First-principles data

C16H12CdO5 (P2/c); r²SCAN+rVV10; effective mass of holes in the c direction: 1.4 mₑ; effective mass of holes in the b direction: 3.6 mₑ; hole mass along the a-axis: 31 mₑ
CaP4 (P21/c); r2SCAN; hole effective mass mh* at 12° from the (001) normal: 0.50 mₑ; mh* (12° from a): 0.51 mₑ; effective mass of holes in the b direction: 1.5 mₑ
ordered Mg0.75Cd0.25Cl2 (R-3m); r²SCAN+rVV10; in-plane (ab) hole effective mass: 2.3 mₑ; effective mass of holes in the c direction: 2.9 mₑ
Ra2La2Mn4O11 (Cmmm); r²SCAN+U; hole mass along the a-axis: 0.30 mₑ; effective mass of holes in the c direction: 4.6 mₑ